DFT results

r²SCAN run on ScYO3 (scandium yttrium oxide) (No. 8) finished: electron effective mass = 2.52 electron masses
PBE run on YNbSi4 (Amm2) (remark: doubtful) finished: density of states within about 0.2 eV of the Fermi level = 0.198 states/eV per atom
PBE run on WSiC2 (No. 156), B_{Si} (site 1 of 3), 16.7% B finished: density of states within about 0.4 eV of the Fermi level = 0.339 states/eV per atom
PBEsol run on intermetallic TiMo, (010) slab, about 12 Å thick ({110} on the underlying cubic axes), with Al for the outermost Ti finished: work function = 4.53 eV